Within r2SCAN+rVV10//rev-vdW-DF2, the reaction CoCp(CO)* → Co(CO)* + (Cp)* on Co/Si-terminated CoSi(100) (remark: the same calculation in rev-vdW-DF2 missed its lab check; the slab's lower magnetic state isn't used) is found to have an activation barrier from the adsorbed reactant of 1.43 eV.